Computed values

Mn₄Ni₃Sb₄ in P-43m / r2SCAN / largest atomic moment 3.97 μB / magnetisation 0.95 T / size of the spin polarisation at Fermi level 53 % / lead of parallel spins over the best other order 97 meV per magnetic atom
EuBiO₃ in P4/nmm / r²SCAN+rVV10 / formation energy -2.27 eV/atom
Sm₂O₃ in P6₃22 / HSE06 (remark: 4f levels left out) / calculated least direct gap 3.89 eV; vs expt.: Sm2O3 (cubic, Ia-3): band gap = 5.0 eV
KLi₂EuTe₄ in I4mm / r²SCAN+rVV10 (remark: the magnetic order is undecided) / largest atomic moment 6.82 μB / magnetisation 0.35 T / size of the spin polarisation at Fermi level 83 % / lead of parallel spins over the best other order 0.0 meV per magnetic atom